DFT results

B6BrCs2KO10 [Cm, No. 8] | r²SCAN | volume 14.1 Å³ per atom
CsCuNd2SSe3 [Cmcm, No. 63] | HSE06 | volume 28.5 Å³ per atom
GeO4Zr [I4_1/a, No. 88], ion: O, by: vacancy, directions: 1 | a search for hops corrected in HSE06 (with a learned potential, which alone relaxed some or all structures) | activation energy for oxygen migration by the vacancy mechanism along the most favourable path, calculated with HSE06 1.34 eV
Cl3Cr11O15 [R-3, No. 148] | r2SCAN+U+rVV10 | net spin moment 0.00 Bohr magnetons per atom
AgBa4F4LiNa2Te4 [P222, No. 16] | r2SCAN+rVV10 | enthalpy of formation -2.46 eV/atom
AcCuSb2(111) slab [P4/nmm, No. 129] | r2SCAN+rVV10 (remark: perhaps lowered by a distortion) | E_surf 0.90 J m⁻²
GdLa3O23SW6 [P1, No. 1] | r²SCAN | G 28 GPa | Young's modulus E 73 GPa
In2PSb [I-42d, No. 122] | HSE06 | calculated band-gap energy 0.76 eV
B2HfN2O9Sn3Ti2 [P3, No. 143], neutral nitrogen-site vacancy (VN), N-rich | r²SCAN | defect formation enthalpy ΔH_f 8.38 eV
Al3NiPd(0001) slab [P3m1, No. 156] | the study of adsorption in HSE06+D4 (starting from r2SCAN's structures) | adsorption energy E_ads of CO calculated using HSE06 with the D4 dispersion correction -1.43 eV
Al4ErGe2Ni(0001) slab [R-3m, No. 166], no spin | LDA | E_surf 1.69 J m⁻²
Hg4MgSe4Te [I-4, No. 82] | r2SCAN+rVV10 | enthalpy of formation -0.44 eV/atom
Nb5Se8Ta(20-1) slab [Pm, No. 6] | r²SCAN | E_surf 0.76 J m⁻²
6H-Ba3InO9Ru2(10-10) slab | r²SCAN (remark: may be polar) | E_surf 1.38 J m⁻²
I2O12Zn5(221) slab [Pn-3, No. 201] | r²SCAN (remark: perhaps lowered by a distortion) | E_surf 1.04 J m⁻²
Br2Sr2Te [P-3m1, No. 164] | HSE06 | calculated E_g^dir 4.08 eV
Li10Ca2Te3Se4 [P-3m1] | HSE06 | calculated E_g^dir 3.20 eV | calculated energy gap including spin-orbit interaction 2.30 eV
CuLa2LiO2Se2 [P-4m2, No. 115] | r²SCAN | incompressibility 73 GPa
La7C54 [P-31m] | r2SCAN+rVV10 | incompressibility 155 GPa
AlNbO6Ti [I4, No. 79] | PBEsol | G 41 GPa | Young's modulus E 109 GPa
Nb4O11Tl2 [C2/c, No. 15] | r2SCAN+rVV10 | net spin moment 0.00 Bohr magnetons per atom
BiAl(BO3)2 [R-3c] | G0W0 with spin-orbit coupling | calculated band-gap energy 5.38 eV
NNi3 [Cmmm, No. 65] | r²SCAN | G 75 GPa | Young's modulus E 201 GPa
GaCr8Te16 [P-4m2] | r2SCAN+rVV10 | net spin moment 0.85 Bohr magnetons per atom